Calculated properties

Pt3GeSe4Te4 (space group Cm) was studied in r2SCAN+rVV10 (remark: doubtful: the cell and its end members may not have kept one structure), where its energy relative to the composition-weighted average of PtSeTe and GeSeTe in their P21/m forms equals -11.50 meV atom⁻¹.